First-principles data

BaPb$_{5}$S$_{6}$ (C2/m, no. 12) by r²SCAN+rVV10 → isochoric specific heat at 298 K 0.212 J/(g K)
O$_{8}$TiV$_{3}$ (P1, no. 1) by r²SCAN+U → isochoric specific heat at 298 K 0.661 J/(g K)